formula & symmetry & system & functional & remark & result \\
\hline
orthorhombic NaAg$_3$O$_2$ & #72 & - & DD-r2SCANH with spin-orbit coupling & - & calculated E$_g$ 2.07 eV \\
trigonal KNaTeO3 & P-3 & - & r2SCAN meta-GGA & - & formation energy per atom -1.61 eV per atom \\
monoclinic LaBi$_3$S$_6$ & #11 & - & r2SCAN+rVV10 & - & cell volume per atom 26.0 Å³/atom \\
rhombohedral RbTaB$_6$O$_{12}$ & #148 & - & r2SCAN+rVV10 & - & formation energy per atom -2.69 eV per atom \\
GeSbTe & R-3m & - & rev-vdW-DF2 & - & calculated density 5.90 g cm⁻³; decomposition energy ΔE$_d$ (compound minus competing phases) 39 meV per atom; D(E$_F$) 0.12 per eV per atom \\
Ni3Pd3Ge2As & P-62m & - & r2SCAN meta-GGA & - & net spin moment 0.00 μ_B/atom \\
TiNb8C8 & P-31m & - & GGA-PBEsol & - & calculated density 7.54 g cm⁻³; D(E$_F$) 0.27 per eV per atom \\
monoclinic TlSeH & #11 & - & r2SCAN meta-GGA & - & average electron effective mass 0.31 m₀ \\
orthorhombic Sr$_2$Tl$_5$In & #38 & - & GGA-PBEsol & - & formation energy per atom -0.32 eV per atom \\
tetragonal WOBr$_4$ & #79 & - & r2SCAN+D4 & - & calculated E$_P$ at the smallest direct gap 1.56 eV; calculated absorption onset offset E$_{onset}$ − E$_g$ 0.02 eV \\
cubic Na$_4$MoRh$_6$Sb$_6$ & #229 & - & a learned potential, quasi-harmonic to first order, on a structure that the potential relaxed and DFT didn't & - & mean linear thermal expansivity at room temperature calculated with a machine-learned force field (MLFF) 9.9 ppm/K; average coefficient of linear thermal expansion between 300 and 1000 K from a machine-learned interatomic potential 10.3 ppm/K; mean Grüneisen constant at room temperature using a machine-learned force field 1.52; (∂P/∂T)_V at room temperature from a machine-learned interatomic potential 3.19 MPa/K; linear thermal expansion coefficient along the a axis at room temperature from a machine-learning potential 9.9 ppm/K; MLIP-predicted axial thermal expansion coefficient α$_b$ at room temperature 9.9 ppm/K \\
trigonal Bi$_3$Te$_2$S & #164 & - & r2SCAN+rVV10 & - & Q$_{LSP}$ (−ε′/ε″) at 1550 nm 0.00; spectral reflectance at 1550 nm 50 %; reflectivity difference ΔR between polarisations at λ = 1550 nm 4 points \\
Cs2ZrSeCl4 & P4mm & - & HSE06 hybrid DFT & - & calculated direct gap E$_g$^dir 3.09 eV \\
orthorhombic Li$_2$PbGeS$_4$ & #65 & - & r2SCAN meta-GGA & - & cell volume per atom 18.8 Å³/atom \\
triclinic ScAl$_3$O$_6$ & #1 & - & r2SCAN meta-GGA & - & cell volume per atom 13.7 Å³/atom \\
Mg2InAlTe4 & I-42m & - & r2SCAN+rVV10 & - & net spin moment 0.00 μ_B/atom \\
orthorhombic LiCeNH$_2$ & #63 & - & the Bethe-Salpeter equation (on r2SCAN's bands) & - & lowest singlet exciton binding energy from the Bethe–Salpeter equation 0.395 eV; energy of the first bright exciton relative to the lowest singlet exciton 5 meV; total oscillator strength of the first bright excitonic transition 0.44 per nm³; f$_{osc}$ (first bright exciton, optimal polarization) 1.3 per nm³; exciton singlet–triplet splitting 73.7 meV \\
Sm3Ga5TiO14 & P3 & temperature: 300 & Boltzmann equation in PET-OMat, on a structure that the potential relaxed and DFT didn't & - & mean phonon thermal conductivity κ$_{ph}$ at room temperature from the Peierls-Boltzmann equation with a learned interatomic potential 1.40 W/mK; lattice thermal conductivity along the most conductive direction at room temperature from the Boltzmann transport equation with a machine-learned potential 1.87 W/mK; lattice thermal conductivity along the least conductive direction at room temperature (BTE, machine-learned potential) 1.16 W/mK; κ$_L$,max/κ$_L$,min at room temperature (MLIP, BTE) 1.61; mean phonon thermal conductivity κ$_{ph}$ at room temperature for isotopically pure material (Boltzmann transport, machine-learned force field) 1.40 W/mK; mean ratio of phonon linewidth to phonon frequency at room temperature from the Boltzmann equation with MLIP force constants 4.1 % \\
triclinic In$_3$Sn$_4$P$_3$S$_4$ & #1 & - & r2SCAN meta-GGA & without LO-TO splitting & top zone-centre optical mode 338 cm⁻¹ \\
α-GaGeTe & - & - & r2SCAN+rVV10 & - & DOS effective mass of electrons m$_{de}$ 0.10 m₀; lightest principal electron mass 0.07 m₀; electron effective mass in the heaviest direction 0.31 m₀; splitting between the lowest and next conduction bands at the conduction band minimum 0.60 eV; hole DOS mass 0.36 m₀; lowest hole effective mass in any crystal direction 0.09 m₀ \\
GaAlTeO6 & P42nm & - & HSE06 hybrid DFT & - & calculated direct gap E$_g$^dir 3.84 eV; calculated density 5.94 g cm⁻³; decomposition energy ΔE$_d$ (compound minus competing phases) 3 meV per atom \\
KSr2Cu2 & P-6m2 & - & r2SCAN meta-GGA & - & 300 K resistivity of 8-nm-wide square nanowires calculated with the r²SCAN functional 26.2 micro-ohm cm \\
orthorhombic ScCuSi & #62 & wavelength: 633, thickness: 10 & PBE, from the optical spectrum & - & free-carrier plasma energy 2.09 eV \\
trigonal Rb$_4$Tl$_5$Bi$_3$F$_{18}$ & #143 & - & GGA-PBEsol & - & cell volume per atom 21.2 Å³/atom \\